First-principles data

* MgSnZn2O4 in P-42m, +0.8% uniaxial strain along [001]: PBE ⟨ε_⊥⟩ -0.311 %
* Mo₂S₃Te in P3m1, +1.5% [0001] uniaxial strain: PBE+D3(BJ) ⟨ε_⊥⟩ -0.064 %
* B11 AgTi, +2.25% [001] uniaxial strain: PBEsol ⟨ε_⊥⟩ -0.847 %
* SnZrBa₂O₆ in P4/mmm, +1% [110] uniaxial strain: PBEsol ⟨ε_⊥⟩ -0.225 %
* hexagonal copper(II) selenide, +1% [0001] uniaxial strain: PBEsol ⟨ε_⊥⟩ -0.132 %
* PbAu₂Ca₂ in P4/mbm, -1% [110] uniaxial strain: r2SCAN ⟨ε_⊥⟩ 0.324 %
* rutile tin dioxide in P4₂/mnm, +1.6% [001] uniaxial strain: PBEsol ⟨ε_⊥⟩ -0.577 %
* copper cobaltite in R3m, +2% [0001] uniaxial strain: PBEsol ⟨ε_⊥⟩ -0.671 %
* bismuth antimonide in R3m, +4.5% [0001] uniaxial strain: LDA ⟨ε_⊥⟩ -1.055 %
* Al₂PSb in P3m1, -0.5% [112̄0] uniaxial strain: r2SCAN ⟨ε_⊥⟩ 0.115 %
* aktashite (Hg₃Cu₆As₄S₁₂), -1% [0001] uniaxial strain: PBEsol ⟨ε_⊥⟩ 0.283 %
* In₈Te₂Se₃S₃ in P3m1, -0.8% [11̄00] uniaxial strain: PBE+D3(BJ) ⟨ε_⊥⟩ 0.216 %
* Sn₂CuAu in P3̄1m, +2.4% [11̄00] uniaxial strain: PBEsol ⟨ε_⊥⟩ -0.940 %
* Al2PAs in R3m, +3% uniaxial strain along [0001]: PBEsol ⟨ε_⊥⟩ -0.606 %
* AlGa₂P₃ in P3m1, -1.2% [11̄00] uniaxial strain: PBEsol ⟨ε_⊥⟩ 0.295 %
* Fe2Se3O9 in P63/m, +1.5% uniaxial strain along [0001]: r2SCAN (remark: not the ground state) ⟨ε_⊥⟩ -0.318 %